First-principles data

| Compound | System | Theory | Remark | Grafting energy per molecule from the vapour onto the ungrafted surface (favourable when negative) [eV] | WF of the uncoated surface [eV] |
|---|---|---|---|---|---|
| clean Rh(111) | ordered monolayer of the thiol C11H24OS (R-SH → RS* + ½ H2, R = 11-hydroxyundecyl), molecular coverage 4.6 nm⁻², 2 per periodic cell | BEEF-vdW on rev-vdW-DF2 geometries | not checked against measurements | -2.16 | 5.36 |